Calculated properties

## NbWMoC$_3$ in Amm2
DFT (PBEsol) results
longitudinal speed of sound in a polycrystal: 7.653 km/s
transverse speed of sound in a polycrystal: 4.394 km/s
elastic Debye temperature: 662.0 K

## KCoO$_2$ in P4/nmm
r2SCAN-L results
remark: not the ground state
energy of formation: -1.32 eV per atom

## LaHfN$_2$ in R-3m
r2SCAN+SOC results
theoretical band gap: 0.00 eV

## InBi3Ta4O16 in P1
hybrid DFT (HSE06) results
remark: doubtful: the cell and its end members may not have kept one structure
energy of mixing from BiTaO4 and InTaO4 in the P-1 structure: 15.01 meV/atom